Computed values

With r2SCAN+rVV10, we obtain for monoclinic Sc11Se6Te12 (C2/m) a formation energy of -1.46 eV/atom.
With DFT (r2SCAN), we obtain for hexagonal AlCrO3(11-20) (P63/mmc) a surface energy of 2.15 J/m2.
Calculations on HgTe (F-43m) with DFT (LDA) yield a magnetic moment of 0.00 μB/atom.
With DFT (r2SCAN), we obtain for Ta3Au2C2 (P-3m1) a density of 16.10 g/cm³, an energy above competing phases of 27 meV/atom, a cohesive energy of 7.04 eV/atom and a states at Fermi level of 0.54 per eV per atom.
With DFT (r2SCAN), we obtain for tetragonal AsCu3S4(112) (I-42m) a surface energy of 0.36 J/m2.
With DFT (r2SCAN), we obtain for hexagonal Cu3Pd12Sn4 (P63/m) a volume of 15.4 Å³/atom.
Calculations on YInTe2 (R-3m) with r2SCAN+rVV10 yield a formation energy of -1.15 eV/atom.
Calculations on monoclinic CuSb3Sn2 (Cc) with r2SCAN+rVV10 yield a shear modulus of 24 GPa and a Young's modulus of 62 GPa.
With DFT (r2SCAN), we obtain for tetragonal As4Ga3Tl (I-42m) a shear modulus of 39 GPa and a Young's modulus of 98 GPa.
With hybrid DFT (HSE06), we obtain for trigonal indium monoselenide (InSe) (P-3m1) a computed band gap of 0.72 eV. When InSe (phase not stated) is measured, the band gap is 1.2 eV.
Calculations on trigonal As2SrZn2 (P-3m1) with DFT (r2SCAN) yield a bulk modulus of 62 GPa.
With hybrid DFT (HSE06), we obtain for tetragonal Br2P3Zn (I-42d) a computed band gap of 3.67 eV.
With DFT (r2SCAN), we obtain for triclinic Cl6GdLa17O24 (P1) (remark: the magnetic order is undecided) a largest atomic moment of 6.82 μB, a magnetisation of 0.08 T and a lead of parallel spins over the best other order of 0.0 meV per magnetic atom.
With DFT (r2SCAN), we obtain for triclinic AsGe16MoSi31Sn15 (P1) a formation energy of 0.14 eV/atom.
Calculations on orthorhombic LaNaO7Ta2 (Imma) with r2SCAN, harmonic yield a lowest optical phonon at Γ (negative if imaginary) by r2SCAN of -37 cm⁻¹, a highest phonon at Γ without the LO shift by r2SCAN of 890 cm⁻¹, a lowest phonon among the waves that double the cell (negative if imaginary) by r2SCAN of -29 cm⁻¹, a most imaginary phonon (negative, or 0 if there is none) by r2SCAN of -37 cm⁻¹ and a top of the phonon spectrum by r2SCAN of 897 cm⁻¹.
With DFT (r2SCAN), we obtain for monoclinic C3Ta2Zr (C2/c) a bulk modulus of 302 GPa.